revTPSS predicts that Fe3Y in R-3m has a heat of formation of 0.01 eV per atom.
revTPSS gives VOCl in Pmmn (remark: it relaxed far from the starting structure; in its own antiferromagnetic order) a magnetic moment of 0.00 μB per atom.